{"formula": "ScInN2", "sg": "P3m1", "case": "neutral In vacancy, under -2% of biaxial strain in the (0001) plane, 36-atom cell", "xc": "PW91", "net spin magnetisation per cell [μ_B]": 3, "maximum local spin moment [μ_B]": 0.614}
{"formula": "rhombohedral Nb₂LiNaO₆", "sg": "R3, rhombohedral", "case": "Mg-for-Na substitution (Mg_Na), 1 out of 4", "xc": "PBE", "remark": "doubtful", "net spin magnetisation per cell [μ_B]": 0.331, "maximum local spin moment [μ_B]": 0.075}
{"formula": "trigonal GaIn₃Se₂S₂", "sg": "P3m1, trigonal", "case": "neutral In vacancy (V_In) (site 2 of 3), +1.5% biaxial strain in the (0001) plane, 32-atom supercell", "xc": "vdW-DF-cx", "remark": "doubtful", "net spin magnetisation per cell [μ_B]": 0.000, "maximum local spin moment [μ_B]": 0.000}
{"formula": "Al2PAs", "sg": "R3m", "case": "neutral P vacancy, 28-atom cell", "xc": "PBE+D3", "net spin magnetisation per cell [μ_B]": 1, "maximum local spin moment [μ_B]": 0.232}
{"formula": "trigonal SnSiC₂", "sg": "P3m1, trigonal", "case": "Ta-for-Sn substitution (Ta_Sn) (site 2 of 3), 1 out of 9", "xc": "PBE", "remark": "doubtful", "net spin magnetisation per cell [μ_B]": 0.250, "maximum local spin moment [μ_B]": 0.118}
{"formula": "GaInTe₂", "case": "Ge-for-Ga substitution (Ge_Ga) in a sheet, 1 out of 9", "xc": "PBEsol", "remark": "doubtful", "net spin magnetisation per cell [μ_B]": 0.500, "maximum local spin moment [μ_B]": 0.053}
{"formula": "orthorhombic CrInO₂Cl₂", "sg": "Pmm2, orthorhombic", "case": "Zn-for-Cr substitution (Zn_Cr), 1 out of 4", "xc": "rev-vdW-DF2", "net spin magnetisation per cell [μ_B]": 8.002, "maximum local spin moment [μ_B]": 2.627}
{"formula": "CdCl₂", "case": "neutral Cl vacancy (V_Cl) in a sheet, 36-atom simulation cell, biaxially strained in-plane by +0.8%", "xc": "PBE+D4", "net spin magnetisation per cell [μ_B]": 1, "maximum local spin moment [μ_B]": 0.245}
{"formula": "nitratine (NaNO₃)", "case": "Zn-for-Na substitution (Zn_Na), 1 out of 8", "xc": "r2SCAN", "net spin magnetisation per cell [μ_B]": 0.999, "maximum local spin moment [μ_B]": 0.084}
{"formula": "Si2GeN4", "sg": "P1", "case": "In substituting for Ge (site 2 of 4), 1 in 4", "xc": "AM05", "remark": "doubtful: the moment doesn't fit the electron count, so bands are partly filled on this k-mesh", "net spin magnetisation per cell [μ_B]": 0.596, "maximum local spin moment [μ_B]": 0.160}
{"formula": "rhombohedral GaInSc₂O₆", "sg": "R3, rhombohedral", "case": "Pb-for-Ga substitution (Pb_Ga), 1 out of 4", "xc": "PBEsol", "net spin magnetisation per cell [μ_B]": 1, "maximum local spin moment [μ_B]": 0.237}
{"formula": "trigonal ZnTa₂S₄", "sg": "P-3m1, trigonal", "case": "Ni-for-Zn substitution (Ni_Zn), 1 out of 4", "xc": "MS2", "net spin magnetisation per cell [μ_B]": 1.364, "maximum local spin moment [μ_B]": 0.933}
{"formula": "orthorhombic Ti₂ZrHfO₈", "sg": "C222, orthorhombic", "case": "neutral O vacancy (V_O) (next to 2 Ti and 1 Zr), supercell size: 36 atoms", "xc": "PBEsol", "remark": "doubtful: the moment doesn't fit the electron count, so bands are partly filled on this k-mesh", "net spin magnetisation per cell [μ_B]": 1.334, "maximum local spin moment [μ_B]": 0.158}
{"formula": "monoclinic SnGe₂O₆", "sg": "C2/c, monoclinic", "case": "vanadium-for-Sn substitution, 1 out of 4", "xc": "r2SCAN", "net spin magnetisation per cell [μ_B]": 1}
{"formula": "tetragonal ZrHfGe₂O₈", "sg": "I-4, tetragonal", "case": "Ga-for-Ge substitution (Ga_Ge) (site 2 of 2), 12.5% Ga-doped", "xc": "PBEsol", "net spin magnetisation per cell [μ_B]": 0.998, "maximum local spin moment [μ_B]": 0.085}
{"formula": "cubic MgKH₃", "sg": "Pm-3m, cubic", "case": "neutral Mg vacancy (V_Mg), supercell size: 40 atoms", "xc": "PBE", "remark": "doubtful: the moment doesn't fit the electron count, so bands are partly filled on this k-mesh", "net spin magnetisation per cell [μ_B]": 0.892, "maximum local spin moment [μ_B]": 0.028}